Q: What does r²SCAN+rVV10 give for the band of the antisymmetric Si-Cl stretch of Cl bonded to Ru and Si (one mode per cell) at the reacting site after the step SiCl4 → SiCl3* + Cl* on clean (0001) surface of ruthenium (cell area 1.0 nm²) (remark: such values missed their lab check in r2SCAN+rVV10; the product may have lower forms)?
A: The wave number (harmonic) is 376 1/cm.

Task: estimate the PBEsol result for the band of the Si-H stretch of SiH bonded to two Cl and Ge (one mode per cell) at the reacting site after the step SiHCl3(g) → SiHCl2* + Cl* (at two bonded surface atoms (bare Ge and bare Ge)) on otherwise hydrogen-covered silicon (110) face (cell area 1.3 nm²) (remark: the product may have lower forms).
Answer: wave number (harmonic) 2166 1/cm

Q: What does PBEsol at r²SCAN's lattice give for the O–Al complex (O$_{\mathrm{i}}$–Al$_{\mathrm{Si}}$) in 4H-carborundum (4H polytype, charge +1, Cs symmetry, local vibrational mode: the 2nd highest of 4, mostly of atoms other than the defect's O and Al) (remark: may lie within the host's longitudinal optical band)?
A: The wave number within the harmonic approximation is 969 1/cm.

Q: What does rev-vdW-DF2 give for the band of the C-H stretch of CH2 bonded to two C (the higher in wavenumber of 2 such; one mode per cell) at the reacting site after the step Ru(chd)(CO)3 → Ru(chd)(CO)2* + CO (chd = 1,3-cyclohexadiene) on (0001) surface of β-Si$_{3}$N$_{4}$ bearing 6.0 NH$_{2}$ and 6.0 NH per square nanometer (cell area 1.5 nm²) (remark: such values missed their lab check in r2SCAN+rVV10; the product may have lower forms)?
A: The wave number (harmonic) is 2971 1/cm.